Simulation summary

At the r²SCAN+rVV10 level, a surface Y atom (bonded to 5 O, and to F of the adsorbate; 0.9 Å below the adsorbate-free surface's top heavy atom; one of 2 alike) beside reacted MoF6 (split into F5Mo (on O and Y) and F (on Y)) on C-type (bixbyite) Y2O3(111) without adsorbates (0.52 nm⁻² coverage) (remark: other products may be lower) shows a shortest bond length Y-O of 2.19 Å, a longest bond length Y-O of 2.35 Å and a bond length Y-F (to the adsorbate) of 2.40 Å.